DFT results

gaseous [Pb(NH2)2]2 was studied in PBE0-D3(BJ), where its shortest center-to-ligand Pb-N distance equals 2.174 Å, its r_max(Pb–N), central atom to ligand equals 2.347 Å, its intrinsic atomic orbital (IAO) charge of the central Pb atom equals 0.72 e, its Bader charge of the central Pb atom equals 1.05 e and its separation of the two central atoms equals 3.641 Å.